Calculated properties

Task: estimate the DFT (r2SCAN) result for TiNbIrPt in Pmmm.
Answer: mean Bader basin volume V_Bader of Ti 9.4 Å³, mean Bader basin volume V_Bader of Nb 13.2 Å³, mean Bader basin volume V_Bader of Ir 19.7 Å³ and mean Bader basin volume V_Bader of Pt 19.8 Å³

Task: estimate the r2SCAN+rVV10 result for Tl₂BaS₂ in R-3m.
Answer: E_form -1.23 eV/atom

Task: estimate the DFT (r2SCAN) result for Nd₃GaO₆ in Cmc2₁.
Answer: main component V_zz of the EFG tensor at Ga -3.99 ×10²¹ V/m², η_Q(Ga) 0.34, size of the Ga NMR quadrupolar coupling C_Q 16.5 MHz and frequency of the uppermost Ga NQR line 8.41 MHz

Q: What does r2SCAN+rVV10 give for CH₃NH₃SnCl₃ in Pm?
A: The main component V_zz of the EFG tensor at N is 1.46 ×10²¹ V/m², the η_Q(N) is 0.51, the size of the N NMR quadrupolar coupling C_Q is 0.720 MHz, the frequency of the uppermost N NQR line is 0.632 MHz, the main component V_zz of the EFG tensor at Sn is -10.3 ×10²¹ V/m² and the η_Q(Sn) is 0.14.

Q: What does DFT (r2SCAN) give for PdH₆C₄O₄ in P2₁/m?
A: The r2SCAN gap without SOC is 0.89 eV.

Q: What does r2SCAN+rVV10 give for Y6Sb5Te in C2/m?
A: The density of electronic states at ε_F is 0.19 per eV per atom.

Q: What does r2SCAN+U give for KMo(SO₄)₂ in P-3?
A: The main component V_zz of the EFG tensor at K is 1.90 ×10²¹ V/m², the η_Q(K) is 0.00, the size of the K NMR quadrupolar coupling C_Q is 2.77 MHz, the frequency of the uppermost K NQR line is 1.39 MHz, the main component V_zz of the EFG tensor at Mo is -2.85 ×10²¹ V/m² and the η_Q(Mo) is 0.00.

Task: estimate the DFT (r2SCAN) result for BaAuInGa2 in Imm2.
Answer: unscreened intraband plasma energy 5.27 eV, smallest eigenvalue of the unscreened plasma frequency tensor 4.51 eV, first (lowest) plasmon energy 11.41 eV, localized surface plasmon resonance quality factor −ε_1/ε_2 at 633 nm 0.41, fraction of incident sunlight absorbed by an opaque specimen 38 % and fraction of daylight transmitted by a 10-nm-thick film 29 %